Computed values

Q: What does r2SCAN give for NiIrP₆ (Pn3̄)?
A: The shear modulus G is 98 GPa and the modulus of elasticity is 240 GPa.

Q: What does the study of adsorption in BEEF-vdW (on RPBE's structures) give for a (010)-oriented Ir₃PtSn₄ surface (Pmna)?
A: The BEEF-vdW error estimate for E_ads(H) is 0.09 eV.

Task: estimate the r2SCAN result for GdHf6NbO16 (P1) (remark: the magnetic order is undecided).
Answer: largest atom-resolved magnetic moment 6.83 Bohr magnetons, saturation magnetization 0.29 T and FM stabilisation energy against the most favourable competing order 0.0 meV per magnetic atom

Q: What does r2SCAN give for Nb₂CoOsSn₂ (I4̄2d)?
A: The average volume per atom is 18.9 Å3/atom.

Q: What does r2SCAN+rVV10 give for Cd₁₄SnSe₁₆ (Cm)?
A: The calculated band gap is 0.75 eV.

Q: What does r2SCAN give for MgIr₂PtGe₂ (Pnma)?
A: The average volume per atom is 15.8 Å3/atom.

Q: What does PBEsol give for Li₆Sr₂PbO₆ (R3̄)?
A: The weighted surface energy γ̄ (Wulff shape) is 0.45 J/m2, the dominant facet family's share of the equilibrium crystal shape (ECS) area is 96 %, the flatness of the minimum-surface-energy crystal shape is 1, the elongation of the equilibrium crystal shape is 1.27, the sphericity Ψ of the equilibrium particle shape is 0.81 and the E_f of a 5 nm nanoparticle is -1.901 eV per atom.

Q: What does r2SCAN give for a (102)-oriented Sc₂ZrTaOs₄ surface (P4/mmm)?
A: The E_surf is 2.98 J/m2.

Task: estimate the r2SCAN result for TaTe₂ (I4/mmm).
Answer: calculated density 9.09 g/cm3, formation energy ΔE_cp relative to the most competing phases 276 meV atom⁻¹, E_coh 4.31 eV per atom and electronic density of states at the Fermi level N(E_F) 0.53 per eV per atom
When TaTe2 (monoclinic, C2/m) is measured, the density is 9.4 g/cm³ (298 K).

Q: What does a fit to the RPA's screening (on r2SCAN's bands) give for ordered Hf₀.₅Zr₀.₅O₂ (P2₁)?
A: The screening wavenumber is 1.48 Å⁻¹.

Task: estimate the r2SCAN+rVV10 result for Se₂S (C2).
Answer: average volume per atom 26.1 Å3/atom

Task: estimate the r2SCAN result for Tb₅SiSe₄ (I4/m).
Answer: average volume per atom 24.3 Å3/atom

Q: What does r2SCAN give for Ni₂Pd₄AlSi₅ (Pmc2₁)?
A: The calculated band gap is 0.00 eV.

Task: estimate the PBEsol result for Nb2BC (Cmcm).
Answer: magnetization M 0.00 μB per atom

Q: What does r2SCAN+rVV10 give for beta-AgI (P6₃mc)?
A: The shear modulus G is 4 GPa and the modulus of elasticity is 11 GPa.
Experiment gives it a shear modulus of 4.4 GPa (β) and a Young's modulus of 12 GPa (β).

Task: estimate the r2SCAN result for CuV₂O₄ (Fd3̄m).
Answer: magnetization M 0.43 μB per atom

Task: estimate the r2SCAN result for Ag₃TaTe₂Se₂ (Cmm2).
Answer: formation energy per atom -0.39 eV per atom

Q: What does r2SCAN give for SiTe₂ (I4̄)?
A: The calculated density is 3.20 g/cm3, the formation energy ΔE_cp relative to the most competing phases is 31 meV atom⁻¹ and the E_coh is 3.14 eV per atom.
In the lab, SiTe2 (phase not stated) shows a density of 4.39 g/cm³.

Task: estimate the r2SCAN result for CdZn₂F₆ (Pnma).
Answer: incompressibility 106 GPa

Q: What does r2SCAN give for a (111)-oriented Fe₃Ni₂₀B₆ surface (Fm3̄m)?
A: The r2SCAN energy change on adsorption of H₂O without dissociation is -0.71 eV.

Task: estimate the r2SCAN+rVV10 result for RhPdIn₂ (Fm3̄m).
Answer: shear modulus G 33 GPa and modulus of elasticity 93 GPa

Task: estimate the r2SCAN result for Ru₂AlB₂ (Cmmm).
Answer: magnetization M 0.00 μB per atom

Task: estimate the DD-r2SCANH with spin-orbit coupling result for Zn₉B₂N₈ (P2₁3).
Answer: calculated band gap 1.86 eV

Task: estimate the r2SCAN result for the (02-21) surface of Ti6Ru6OsAl (R-3).
Answer: E_surf 3.08 J/m2